r2SCAN run on Ni₂IrPt [R3̄m] finished: volume-specific absorption cross-section σ_abs/V of a small sphere in H₂O (400–700 nm) = 11 μm²/μm³, volume-specific absorption cross-section σ_abs/V of a small sphere in H₂O (700–1350 nm) = 2.3 μm²/μm³
r2SCAN run on Ti₂Te [Cmcm] finished: volume-specific absorption cross-section σ_abs/V of a small sphere in H₂O (400–700 nm) = 15 μm²/μm³, volume-specific absorption cross-section σ_abs/V of a small sphere in H₂O (700–1350 nm) = 4.9 μm²/μm³
r2SCAN run on YHf₂Ga₄ [I4/mmm] finished: volume-specific absorption cross-section σ_abs/V of a small sphere in H₂O (400–700 nm) = 14 μm²/μm³, volume-specific absorption cross-section σ_abs/V of a small sphere in H₂O (700–1350 nm) = 6.6 μm²/μm³
r2SCAN run on MgGaAl₃ [P2₁/m] finished: volume-specific absorption cross-section σ_abs/V of a small sphere in H₂O (400–700 nm) = 4.7 μm²/μm³, volume-specific absorption cross-section σ_abs/V of a small sphere in H₂O (700–1350 nm) = 1.6 μm²/μm³
r2SCAN run on BiU₃N₄ [P4/mmm] finished: volume-specific absorption cross-section σ_abs/V of a small sphere in H₂O (400–700 nm) = 13 μm²/μm³, volume-specific absorption cross-section σ_abs/V of a small sphere in H₂O (700–1350 nm) = 5.9 μm²/μm³
r2SCAN+U run on Cu₃NiO₆ [Cmmm] finished: volume-specific absorption cross-section σ_abs/V of a small sphere in H₂O (400–700 nm) = 22 μm²/μm³, volume-specific absorption cross-section σ_abs/V of a small sphere in H₂O (700–1350 nm) = 5.6 μm²/μm³
r2SCAN+rVV10 run on Ba₄RhAuZn₂ [P6̄m2] finished: volume-specific absorption cross-section σ_abs/V of a small sphere in H₂O (400–700 nm) = 32 μm²/μm³, volume-specific absorption cross-section σ_abs/V of a small sphere in H₂O (700–1350 nm) = 8.5 μm²/μm³
r2SCAN run on La₂RhGa₄Sn₂ [I4/mmm] finished: volume-specific absorption cross-section σ_abs/V of a small sphere in H₂O (400–700 nm) = 13 μm²/μm³, volume-specific absorption cross-section σ_abs/V of a small sphere in H₂O (700–1350 nm) = 4.3 μm²/μm³